Formula & Case & Method & Remark & ΔE$_{max}$ of the proposed path vs. adsorbed reactant [eV] \\
\hline
the reaction O3* → O2* + O* on Rh(211) precovered with 1.7 (MeCp) per nm² & 1.78 nm² cell & rev-vdW-DF2 & this method missed its lab check on clean surfaces' barriers; an adsorbed state may be short-lived; it may split as it lands; the layer has a lower arrangement that the search missed; no saddle was found on the path & 0.09 \\